When substitutional carbon on the nitrogen site (site 3 of 4) in monoclinic ordered Sc0.5In0.5N [P2/m, #10] (1-in-12 replacement) is calculated with PBEsol (remark: doubtful), the substitution energy E_sub is 3.54 eV.
We ran PBEsol on a neutral silicon vacancy (site 4 of 7) in monoclinic PdPt7GeSi7 [Pm, #6] (32 atoms per supercell) and found that its average DOS within approximately ±0.4 eV of the Fermi level is 0.240 states/eV per atom.
When substitutional chlorine on the oxygen site (3-fold site) in orthorhombic ordered Sn0.5Si0.5O2 [Cmmm, #65] (1-in-16 replacement) is calculated with PBEsol, the calculated largest energy gap near the Fermi level is 1.128 eV and the calculated highest occupied to lowest unoccupied eigenvalue gap is 0.000 eV.
When a 2D form of monoclinic Sn5MgO6 [Cm, #8] (number of layers: 1) is calculated with PBE+D3(BJ), the energy of cleavage is 0.50 J m-2.
We ran PBE on rhombohedral ordered Sc0.6Al0.4N [R-3m, #166] and found that its cell parameter a is 3.085 angstrom and its unit-cell parameter c is 37.45 angstrom.
When substitutional phosphorus on the selenium site (next to 1 Hg and 3 Mg) in rhombohedral ordered Mg0.5Hg0.5Se [R3m, #160] (1-in-14 replacement) is calculated with r2SCAN, the cell parameter a is 4.268 angstrom, the unit-cell parameter c is 20.99 angstrom, the average distance from the impurity site to the 4 nearest atoms is 2.463 angstrom and the relative variation of the volume per atom is -0.922 %.
When a sheet of Mo2SSe3 [Pmn21] (1 layer) is calculated with PBE+D3(BJ), the calculated VBM–CBM gap is 1.57 eV.
When the (110) face of 3C-SiC [F-43m, #216] (slab thickness 10.8 Å, H-passivated) is calculated with PBE+D3(BJ), the E_vac − E_CBM is 3.27 eV.
When tetragonal AlGaSc3N5 [I4mm, #107] is calculated with PET-OMat-S+D3(BJ) (machine-learned potential), the average volume per atom is 10.5 Å3/atom.
When a neutral Te interstitial in Mg3CdTe4 [P-43m] (32-atom cell, from the pure elements) is calculated with PBE, the formation enthalpy is 1.47 eV.
We ran RPBE on neutral interstitial hydrogen in tetragonal ordered K0.8Na0.2Cl [I4/m, #87] (30 atoms per supercell) and found that its total spin moment per cell is 1 μ_B and its max. atomic spin moment ms is 0.350 μ_B.
We ran LDA on orthorhombic Cd2Mg2SSeTe2 [Pmm2, #25] and found that its calculated VBM–CBM gap is 1.01 eV.
When Ge4Bi3SbTe10 [Pm] is calculated with revPBE (remark: doubtful: the k-points may have missed a band edge, or a crossing of bands), the me* is 0.22 m_0.
When trigonal Zn7MgS6Se2 [P3m1, #156] is calculated with LDA (remark: doubtful: it includes the strain energy of another functional's geometry), the formation energy from the elements is -0.92 eV per atom.
When the (100) surface of TiVSi2 [Immm] (5.1 Å film) is calculated with PBEsol, the average DOS within approximately ±0.2 eV of the Fermi level is 0.753 states/eV per atom.
When the (10-11) face of hexagonal In2Na [P6/mmm, #191] (13.8 Å thick) is calculated with PBE, the average DOS within approximately ±0.2 eV of the Fermi level is 0.453 states/eV per atom.